| formula | system | method | remark | Zr 3d5/2 BE (vs. E_vac of the adsorbate-free surface, one-point calibration to experiment) [eV] |
|---|---|---|---|---|
| clean (001) face of ZrO₂ in the monoclinic phase | surface Zr atom (bonded to 6 O, and to O of the adsorbate; 1.1 Å below the adsorbate-free surface's top heavy atom) beside reacted MeOH (split into CH3O (on Zr) and H (on O)), surface concentration Γ = 0.93 nm⁻² | r²SCAN ΔSCF on r²SCAN+rVV10 geometries | its lab check passed, but had no case like this; the surface is metastable, as it has a lower form; its calibration, in a metal, may not carry over; other products may be lower; less sure for a transition metal in a compound | 187.58 |